First-principles data

crystal	symmetry	case	theory	remark	result
W	Im-3m	step along [010] on the (100) surface, unreconstructed, one layer high, from the vicinal (301) surface with terraces 4.7 Å wide	PBEsol	the same calculation in r2SCAN+rVV10 missed its lab check; not converged with the slab's thickness or the k-mesh; the unreconstructed terrace may be unstable against steps	energy to form one repeat length of step edge -21 meV; step line energy -6.6 meV/Å
titanium nitride (TiN)	Fm-3m, No. 225	[11-2]-oriented open step on the titanium-terminated (111) face, unreconstructed single-layer step, (243) vicinal, 8.9 Å terraces, lowest-energy PBEsol edge termination at midway chemical potentials, least-coordinated atom Ti with 3 neighbours, 1 excess N per period relative to bulk and terraces	r2SCAN+rVV10 on rescaled PBEsol geometries	this method missed its lab check; run without spin, though a magnetic state lies lower; the unreconstructed terrace may be unstable against steps	step formation energy per period at chemical potentials midway between the elemental limits -1103 meV; step energy per unit length at chemical potentials midway between the pure-element limits -212.7 meV/Å; titanium-rich step-edge formation energy per repeat (μ_Ti at its pure-element value) 943 meV; nitrogen-rich step-edge formation energy per repeat (μ_N at its pure-element value) -3148 meV